Simulation summary

amorphous SiO2 with 4.1 Si-CH3 groups/nm², C atom (in C2H6Ga; bonded to 3 H and Ga; one of 2 alike) of reacted GaMe3 (split into C2H6Ga (on O) and CH3 (on Si)), coverage = 0.69/nm2 by r2SCAN ΔSCF on r2SCAN+rVV10 geometries (remark: not checked against measurements; one small patch, and a learned potential made the glass; other products may be lower) -> C 1s core-level shift (CLS) referenced to C with 3 H and one Ga as bonded neighbors in the free TMGa molecule -0.17 eV, initial-state part of the C 1s shift (relative to C bonded to 3 H and Ga in gaseous GaMe3) 0.56 eV, final-state (screening) part of the C 1s shift (relative to C bonded to 3 H and Ga in gaseous GaMe3) -0.73 eV